Calculated properties

When a Zn atom (bonded to 5 O; 2.85 Å from the defect) at interstitial H (charge +1; as a hydroxyl; nearest metals In at 2.3 Å, In at 2.5 Å, In at 2.6 Å, Zn at 2.7 Å and In at 2.8 Å) in amorphous In-Ga-Zn-O (In:Ga:Zn = 3:2:1) is calculated with LAK on r²SCAN geometries (remark: such values missed their lab check; a learned potential made the glass), the ⁶⁷Zn quadrupolar coupling constant C_Q is -27.4 MHz.
When the band of the O-H stretch of hydrogen-bonded OH bonded to Si (9 modes per cell) at the reacting site before the step O-H* + MoO2Cl2 → O-MoO2Cl* + HCl on 4H-SiC(0001) surface with each topmost Si atom terminated by one OH group (simulation cell of 1.0 nm²) is calculated with r²SCAN+rVV10 (remark: an idealized termination; rough for a hydrogen-bonded group), the anharmonicity-corrected wavenumber (Morse model) is 3443 cm-1.
When an N atom (bonded to 3 Si at 1.69 to 1.79 Å; 4.5 Å from the defect's centre; 0.7 Å into the amorphous Si2N2O from the interface) at an N vacancy (charge -1; 3.2 Å into the amorphous Si2N2O from the interface) in a stack of Si2N2O on Si(001) is calculated with r²SCAN ΔSCF on HSE06 geometries (remark: atoms' shifts narrowly missed their lab check; one small model of the interface), the N 1s CLS vs. mean BE inside defect-free a-Si2N2O is -0.63 eV.
We ran G0W0@ωB97X-D3(BJ)//ωB97X-D3(BJ) on gaseous GeMe2(NH2) (name: amidodimethylgermanium) (remark: not checked against measurements) and found that its binding energy of occupied level 7, counted from the highest, with levels of like energy grouped is 12.3 eV, its binding energy of occupied level 8, counted from the highest, with levels of like energy grouped is 14.0 eV, its binding energy of occupied level 9, counted from the highest, with levels of like energy grouped is 14.4 eV, its binding energy of occupied level 10, counted from the highest, with levels of like energy grouped is 16.2 eV, its binding energy of occupied level 11, counted from the highest, with levels of like energy grouped is 16.2 eV and its binding energy of occupied level 12, counted from the highest, with levels of like energy grouped is 16.6 eV.
When Ag_In in cubic indium sesquioxide (In site, CN = 6 (O), d_avg = 2.19 Å, M = 0 μB (q = 0), 1 μB (q = -1)) is calculated with HSE06 (remark: such energies were too low in their lab check), the vertical electron photoionization energy of the defect in charge state -1 is 1.65 eV.
When the reaction Ru(cymene)(chd)* → Ru(cymene)* + chd* on Ru(10-15) precovered with 5.9 O per nm² (1.69 nm² cell, chd: 1,3-cyclohexadiene, cymene: p-cymene) is calculated with rev-vdW-DF2 (remark: the barrier may be far too high, as the path may not begin at the reactant's lowest pose; the layer rearranges into a higher form than its reference, and a lower one may exist; the search may have missed a lower arrangement of the layer), the stretched Ru-C bond length in the TS geometry (bond breaking) is 2.91 angstrom, the abs(ν_imag) at the TS, rigid slab is 56 cm-1, the net Bader charge on the adsorbate in the activated complex is -0.12 e and the ZPE correction to the forward barrier is 0.03 eV.
When Ca on Al's site next to a vacancy of Al in wurtzite AlN (space group P63mc) (net spin 1 μB at charge +1 and 0 μB at charge 0) is calculated with HISS (remark: the same atoms are lower as another defect; such values missed their lab check), the E_rel (q = +1, from the q = 0 geometry) is 0.89 eV, the dimensionless Huang–Rhys coupling constant S for the defect relaxing in charge state +1 from its charge 0 geometry is 15, the ħΩ (charge +1, +1/0 configuration coordinate) is 52 meV, the E_rel (q = 0, from the q = +1 geometry) is 0.94 eV, the dimensionless Huang–Rhys coupling constant S for the defect relaxing in charge state 0 from its charge +1 geometry is 15 and the ħΩ (charge 0, +1/0 configuration coordinate) is 54 meV.
We ran r²SCAN+rVV10 on the band of the C-C stretch of CH3 bonded to C (mixed with the rock of CH3 bonded to C; skeletal bend at C bonded to three C and O; the higher in wavenumber of 2 such; 2 modes per cell) at the reacting site after the step O-HfCl3* + tBuOH → O-HfCl2(OtBu)* + HCl (earlier: HfCl4 binds at O-H and loses Cl as HCl) on α-cristobalite SiO2(101) with 4.9 single silanols per nm² (1.6 nm² cell) (remark: not checked against measurements; the product may have lower forms) and found that its absolute IR intensity A per cell (E-field perpendicular to the surface) is 8.8 km/mol.
We ran r2SCAN on an O atom (bonded to 1 Ga and 2 Zn; to 1 Ga and 3 Zn without the defect; 2.87 Å from the defect) at an O vacancy holding two H (charge 0; as two H on metals; the missing O was bonded to 1 In, 1 Ga and 2 Zn; nearest metals In at 2.1 Å, Zn at 2.1 Å, Zn at 2.1 Å, Ga at 2.5 Å and Zn at 3.4 Å) in amorphous In-Ga-Zn-O (In:Ga:Zn = 1:1:2) (remark: not checked against measurements; a learned potential made the glass; with the core hole its sign may differ) and found that its O 1s XPS binding energy shift (initial-state approximation) referenced to the mean of all O sites in the defect-free film is 0.18 eV and its O 1s binding energy shift without final-state effects, relative to the same atom in the absence of the defect is -0.22 eV.
When Cr at the coincidence interface of Cu(111) with bcc Ta(110) (one solute atom per 0.78 nm², matched at 14:10 surface cells, rotated by 10.2°, Ta strained by 3.1% and -2.7%) is calculated with r2SCAN (remark: this method missed its lab check; an idealized interface, with no sites tried inside the Ta; the conductor would break within itself first), the change in Griffith work of interfacial separation per solute atom (Rice-Wang, negative if embrittling), solute on the copper fracture surface is 0.13 eV and the work of separation with solute minus that without, per area (solute on the Cu side of the fracture) is 0.03 J/m2.
We ran r²SCAN on HSE06 geometries on Si on Hf's site next to interstitial Cu in monoclinic HfO2 (space group P21/c) (charge 0, spin 1/2, about C1 symmetry, nucleus: O with 1 Cu at 2.02 Å and 3 Hf at 2.13 to 2.22 Å, 2.02 Å from the atom with the most spin) (remark: in a test radical the isotropic part was over 25% off the all-electron value) and found that its ¹⁷O isotropic hyperfine coupling constant is -39.8 MHz and its uniaxial hyperfine constant b of the oxygen-17 nucleus (A∥ = a + 2b) is -8.80 MHz.
When gaseous Y(EtCp) (name: (ethylcyclopentadienyl)yttrium) is calculated with binary-encounter-Bethe (BEB) theory on G0W0 levels//ωB97X-D3(BJ) (remark: not checked against measurements; a ground state's spin is unsure), the k_ion (Maxwellian electrons, kBT = 2 eV) is 5.9e-15 m³/s, the k_ion (Maxwellian electrons, kBT = 3 eV) is 2.1e-14 m³/s, the k_ion (Maxwellian electrons, kBT = 5 eV) is 7.2e-14 m³/s and the k_ion (Maxwellian electrons, kBT = 10 eV) is 2.4e-13 m³/s.